First-principles data

compound & space group & method & formation energy [eV/atom] \\
\hline
Ga2AlInAs3Sb & Cm & r2SCAN & -0.40 \\